When Sc3IrC4 in #12 is calculated with the RPA on formation and cohesion (on r2SCAN's orbitals), the RPA cohesive energy is 6.53 eV per atom and the E_f (RPA) is -0.599 eV per atom. When SrCN2 (phase not stated) is measured, the formation enthalpy is -72.5 kcal/mol (298 K). When α-strontium carbodiimide is calculated with the RPA on formation and cohesion (on r2SCAN's orbitals), the RPA cohesive energy is 5.42 eV per atom and the E_f (RPA) is -0.88 eV per atom. We ran the RPA on formation and cohesion (on r2SCAN's orbitals) on Ba3P4 in #43 and found that its RPA cohesive energy is 3.80 eV per atom and its E_f (RPA) is -1.12 eV per atom. When Ta5Si3 (I4/mcm) is measured, the formation enthalpy is -0.412 eV/atom (298 K). When alpha-pentatantalum trisilicide in #140 is calculated with the RPA on formation and cohesion (on r2SCAN's orbitals), the RPA cohesive energy is 7.32 eV per atom and the E_f (RPA) is -0.603 eV per atom. When L12 TaRh3 in Pm-3m is calculated with the RPA on formation and cohesion (on r2SCAN's orbitals), the RPA cohesive energy is 6.87 eV per atom and the E_f (RPA) is -0.618 eV per atom. We ran the RPA on formation and cohesion (on r2SCAN's orbitals) on Ba2MgH6 in P-3m1 and found that its RPA cohesive energy is 2.66 eV per atom and its E_f (RPA) is -0.56 eV per atom. We ran the RPA on formation and cohesion (on r2SCAN's orbitals) on Nb2Fe3Co in #194 and found that its RPA cohesive energy is 5.25 eV per atom. When ordered LiTe0.5S1.5 in #14 is calculated with the RPA on formation and cohesion (on r2SCAN's orbitals), the RPA cohesive energy is 3.04 eV per atom and the E_f (RPA) is -0.82 eV per atom.